| Formula | Symmetry | Functional | Result |
|---|---|---|---|
| BaMg2Sb2 | P-3m1 | the study of doping limits (r²SCAN+rVV10, against HSE06's band edges) | p-type doping limit above the valence-band top -0.15 eV; n-type doping limit below the conduction-band bottom -0.54 eV |
| ordered GaTe0.5Se0.5 | P63mc | the study of doping limits (r²SCAN+rVV10, against HSE06's band edges) | p-type doping limit above the valence-band top -0.75 eV |
| Mg3Ga10Ge3P16 | P-43n | the study of doping limits (r²SCAN, against HSE06's band edges) | p-type doping limit above the valence-band top 0.82 eV; n-type doping limit below the conduction-band bottom 0.83 eV; lower doping limit 0.82 eV |
| CaO | P63/mmc | the study of doping limits (r²SCAN, against HSE06's band edges) | p-type doping limit above the valence-band top -0.02 eV; n-type doping limit below the conduction-band bottom -0.11 eV |
| CuAu2TaS4 | P-42m | the study of doping limits (r²SCAN, against HSE06's band edges) | p-type doping limit above the valence-band top -0.68 eV; n-type doping limit below the conduction-band bottom 1.12 eV |
| Na2MoO4 | Fd-3m | the study of doping limits (r²SCAN, against HSE06's band edges) | p-type doping limit above the valence-band top 1.34 eV |
| Li3SiSe4 | P-1 | the study of doping limits (r²SCAN+rVV10, against HSE06's band edges) | p-type doping limit above the valence-band top 0.35 eV |
| B4AsP3 | Pmn21 | the study of doping limits (r²SCAN, against HSE06's band edges) | p-type doping limit above the valence-band top -1.21 eV; n-type doping limit below the conduction-band bottom -0.32 eV |
| SrAgScTeO6 | Pc | the study of doping limits (r²SCAN, against HSE06's band edges) | p-type doping limit above the valence-band top 2.14 eV |
| La2ZnP4 | P21 | the study of doping limits (r²SCAN, against HSE06's band edges) | p-type doping limit above the valence-band top 0.49 eV |
| ordered GeSe0.5S0.5 | R3m | the study of doping limits (r²SCAN+rVV10, against HSE06's band edges) | p-type doping limit above the valence-band top -1.42 eV; n-type doping limit below the conduction-band bottom 0.55 eV |
| Lu2WO6 | P2/c | the study of doping limits (r²SCAN, against HSE06's band edges) | p-type doping limit above the valence-band top 1.50 eV |